[r2SCAN meta-GGA] Cu3Sc2GaO6 in P6322: total magnetic moment per atom = 0.00 μB/atom
[r²SCAN+rVV10] RhGeTe (001) surface in P2_1/c, monoclinic: surface energy = 1.15 J/m^2
[r2SCAN meta-GGA] LaIr2Si in I4_1/amd, tetragonal: total magnetic moment per atom = 0.00 μB/atom
[r²SCANh] Ag8InAl6MoF32 in P-1, triclinic: crystallographic density Dx = 5.16 g cm⁻³, ΔE vs. competing phases = 46 meV/atom
[r2SCAN meta-GGA] Ti4Ta3GaAlC6 in P2/m, monoclinic: volume per atom = 11.9 Å^3/atom
[r2SCAN meta-GGA] ThMo4Ge2 in Pnnm, orthorhombic: crystallographic density Dx = 9.95 g cm⁻³, ΔE vs. competing phases = 96 meV/atom, cohesive energy Ec = 5.43 eV per atom, density of states at the Fermi level = 0.63 per eV per atom
[r²SCANh] TlGaO2 in P4_12_12, tetragonal: total magnetic moment per atom = 0.00 μB/atom
[r²SCAN+rVV10] NaMg4Te4I in P2_13, cubic: volume per atom = 33.2 Å^3/atom
[G0W0 from r²SCAN] Ga2AlS4 in P-3m1: calculated Eg (G0W0) = 2.97 eV
[r2SCAN meta-GGA] MoFe7As16 (100) surface in P2/m, monoclinic: surface energy = 1.14 J/m^2
[r²SCAN+rVV10] Sc2OsSi in F-43m, cubic: shear modulus = 31 GPa, E-modulus = 87 GPa
[HSE06 hybrid DFT] RbLa2InO5 in Pnma, orthorhombic: calculated band-gap energy = 4.32 eV
[r²SCAN+U] Ti20V3O48 in Cm, monoclinic: crystallographic density Dx = 4.17 g cm⁻³, ΔE vs. competing phases = 46 meV/atom, density of states at the Fermi level = 0.11 per eV per atom
[r²SCAN, for its lowest face] RbTi5O8 in Cm, monoclinic: γs = 0.29 J/m^2, WF = 1.87 eV
[r2SCAN meta-GGA] AgPd7S8 (11-2) surface in P2/m, monoclinic, slab: large: energy of hydrogen adsorption with the regularized-restored SCAN (r²SCAN) functional = -0.30 eV, energy of sulfur adsorption with the regularized-restored SCAN (r²SCAN) functional = -0.42 eV, hydrogen adsorption energy minus sulfur adsorption energy with the r2SCAN meta-GGA functional = 0.12 eV
[r2SCAN meta-GGA] Os3Ga2Ge3 in P-4n2: formation energy per atom = -0.10 eV per atom
[r2SCAN meta-GGA] ZnGa2SnP4 in I-4, tetragonal: volume per atom = 21.4 Å^3/atom
[r2SCAN meta-GGA] LiMg2ZnInO5 in Cm, monoclinic: total magnetic moment per atom = 0.00 μB/atom
[r²SCAN+U+rVV10] Ni(BF4)F (100) surface in C2/c, monoclinic: surface energy = 0.41 J/m^2
[r2SCAN meta-GGA] Cd2GeS4 in Fd-3m: crystallographic density Dx = 4.70 g cm⁻³, ΔE vs. competing phases = 139 meV/atom, cohesive energy Ec = 3.05 eV per atom
[r2SCAN meta-GGA] InSnI3 in Pnma, orthorhombic: shear modulus = 6 GPa, E-modulus = 16 GPa
[r2SCAN meta-GGA] Ir15O2 in P-3, trigonal: formation energy per atom = 0.12 eV per atom
[HSE06 hybrid DFT] Li5CuS3 in Imm2, orthorhombic: calculated min. direct gap = 3.56 eV, crystallographic density Dx = 2.41 g cm⁻³, ΔE vs. competing phases = 4 meV/atom
[r2SCAN meta-GGA] Be2GaGe2N5 in P2_1, monoclinic: formation energy per atom = -0.73 eV per atom